Simulation summary

A C atom (bonded to H and 2 C; C-C 1.39 Å; the lower in binding energy of 2 such) of gaseous aniline (isolated molecule) was studied in r²SCAN ΔSCF on r²SCAN+rVV10 geometries, where its core-level C 1s binding energy (from the vacuum level, calibrated to one measured line) equals 289.69 eV, its core-level C 1s binding-energy shift (relative to C bonded to 4 H in gaseous CH4) equals -1.15 eV, its initial-state part of the C 1s shift (relative to C bonded to 4 H in gaseous CH4) equals 0.30 eV and its final-state (screening) part of the C 1s shift (relative to C bonded to 4 H in gaseous CH4) equals -1.45 eV.
Within PBEsol ΔSCF on r²SCAN+rVV10 geometries, a C atom (in C12H29HfO4; bonded to H, O and 2 C; C-O 1.46 Å, C-C 1.51 to 1.52 Å) of reacted Hf(OiPr)4 (turned into C12H29HfO4 (with H from the slab, on O)) on α-cristobalite SiO2(101) slab with single (Q3) silanols at a coverage of 4.9 nm⁻² (coverage 0.61 per nm²) (remark: its lab check passed, but had no case like this; other products may be lower) is found to have a core-level C 1s binding energy (from the vacuum level of the adsorbate-free surface, calibrated to one measured line) of 292.03 eV.
Within r²SCAN ΔSCF on r²SCAN+rVV10 geometries, a C atom (in CH3; bonded to 3 H, and to Si of the surface) of reacted ZnMe2 (split into CH3Zn (on Si) and CH3 (on Si)) on H-terminated Si(100)-(2×1) (one H per dimer atom) (coverage 0.85 per nm²) (remark: its lab check passed, but had no case like this; other products may be lower) is found to have a core-level C 1s binding energy (from the vacuum level of the adsorbate-free surface, calibrated to one measured line) of 289.01 eV.
A C atom (bonded to 3 H and N; one of 2 alike) of intact adsorbed HNMe2 on clean AlN(10-10) (coverage 1.08 per nm²) was studied in HSE06 ΔSCF on r²SCAN+rVV10 geometries (remark: its lab check passed, but had no case like this), where its core-level C 1s binding energy (from the vacuum level of the adsorbate-free surface, calibrated to one measured line) equals 291.50 eV.
A C atom (bonded to 3 H and N; one of 2 alike) of intact adsorbed SiMe3(NMe2) on clean (110) surface of molybdenum (coverage 0.89 per nm²) was studied in PBEsol ΔSCF on r²SCAN+rVV10 geometries (remark: its lab check passed, but had no case like this; at best metastable, as a reacted form is lower), where its core-level C 1s binding energy (from the Fermi level, calibrated to one measured line) equals 285.75 eV.
A C atom (bonded to 3 H and C; 3.4 Å above the adsorbate-free surface's top heavy atom; one of 2 alike) of intact adsorbed AlEt3 on clean (111) surface of copper (coverage 1.14 per nm²) was studied in PBEsol ΔSCF on r²SCAN+rVV10 geometries (remark: its lab check passed, but had no case like this), where its core-level C 1s binding energy (from the Fermi level, calibrated to one measured line) equals 284.10 eV.
A C atom (bonded to 3 H and C; C-C 1.53 Å; 0.3 Å below the adsorbate-free surface's top heavy atom) of intact adsorbed GaEt3 on bare a-InGaZnO4 surface (coverage 0.86 per nm²) was studied in r²SCAN ΔSCF on r²SCAN+rVV10 geometries (remark: its lab check passed, but had no case like this; one small patch, and a learned potential made the glass; partly dissociated, with a bond stretched by over 18%; at best metastable, as a reacted form is lower), where its core-level C 1s binding energy (from the vacuum level of the adsorbate-free surface, calibrated to one measured line) equals 290.29 eV.
Within PBEsol ΔSCF on r²SCAN+rVV10 geometries, a C atom (bonded to 2 C and N) of intact adsorbed aniline on aminated m-HfO2(001) surface with bridging NH2 and bridging OH coverages of 3.8 and 3.8 nm⁻², respectively (coverage 0.95 per nm²) (remark: its lab check passed, but had no case like this; the surface is metastable, as it has a lower form) is found to have a core-level C 1s binding energy (from the vacuum level of the adsorbate-free surface, calibrated to one measured line) of 290.65 eV.
A C atom (bonded to 2 H and 2 C) of intact adsorbed EtCOOH on bare CoSi2(111), ending in a Si-Co-Si trilayer (coverage 0.91 per nm²) was studied in PBEsol ΔSCF on r²SCAN+rVV10 geometries (remark: its lab check passed, but had no case like this; at best metastable, as a reacted form is lower; the hole is probably overscreened in this small cell; a charge-transfer final state, so the main line may lie higher), where its core-level C 1s binding energy (from the Fermi level, calibrated to one measured line) equals 286.10 eV.
A C atom (bonded to H and 2 C; one of 4 alike) of intact adsorbed benzotriazole on bare NiAl(110) (coverage 1.08 per nm²) was studied in RPBE ΔSCF on r²SCAN+rVV10 geometries (remark: its lab check passed, but had no case like this), where its core-level C 1s binding energy (from the Fermi level, calibrated to one measured line) equals 284.45 eV.
A C atom (in C2H6N; bonded to 3 H and N; one of 2 alike) of the adsorbed product of the step SiMe2(NMe2)2 → SiMe2(NMe2)* + NMe2* on clean TiN(100) (coverage 0.86 per nm²) was studied in r²SCAN ΔSCF on r²SCAN+rVV10 geometries (remark: its lab check passed, but had no case like this; the product may have lower forms; the hole is probably overscreened in this small cell), where its core-level C 1s binding energy (from the Fermi level, calibrated to one measured line) equals 286.15 eV.
Within r²SCAN ΔSCF on r²SCAN+rVV10 geometries, a C atom (in C2H6N; bonded to 3 H and N; one of 2 alike) of the adsorbed product of the step SiMe3(NMe2) → SiMe3* + NMe2* on bare Al(111) (coverage 0.91 per nm²) (remark: its lab check passed, but had no case like this; the product may have lower forms) is found to have a core-level C 1s binding energy (from the Fermi level, calibrated to one measured line) of 285.29 eV.
A C atom (bonded to N) of gaseous methyl isocyanide (CNMe) (isolated molecule) was studied in PBEsol ΔSCF on r²SCAN+rVV10 geometries, where its core-level C 1s binding energy (from the vacuum level, calibrated to one measured line) equals 292.35 eV and its core-level C 1s binding-energy shift (relative to C bonded to 4 H in gaseous CH4) equals 1.51 eV.
Within r²SCAN ΔSCF on r²SCAN+rVV10 geometries, a C atom (in C10H9Ru; bonded to H, 2 C and Ru, and to Ru of the surface) of the adsorbed product of the step RuCp2 → C10H9Ru* + H* (RuCp2 dissociates at a C-H bond of a ring) on 0.25 ML O(hcp)/Ru(0001)-(2×2) (coverage 0.99 per nm²) (remark: its lab check passed, but had no case like this; the product may have lower forms) is found to have a core-level C 1s binding energy (from the Fermi level, calibrated to one measured line) of 284.34 eV.
Within PBEsol ΔSCF on r²SCAN+rVV10 geometries, a C atom (bonded to 3 H, and to Rh of the surface) of intact adsorbed AlMe2Cl on clean (111) surface of rhodium (coverage 1.01 per nm²) (remark: its lab check passed, but had no case like this; partly dissociated, with a bond stretched by over 18%; at best metastable, as a reacted form is lower) is found to have a core-level C 1s binding energy (from the Fermi level, calibrated to one measured line) of 283.61 eV.
Within r²SCAN ΔSCF on r²SCAN+rVV10 geometries, a C atom (in C8H10O2Ru; bonded to 3 C and Ru; one of 2 alike) of the adsorbed product of the step Ru(dmbd)(CO)3 → Ru(dmbd)(CO)2* + CO* (dmbd = 2,3-dimethylbutadiene) on clean (111) surface of platinum (coverage 0.94 per nm²) (remark: its lab check passed, but had no case like this; the program warned about the relaxation's electronic state; the product may have lower forms; a charge-transfer final state, so the main line may lie higher) is found to have a core-level C 1s binding energy (from the Fermi level, calibrated to one measured line) of 284.57 eV.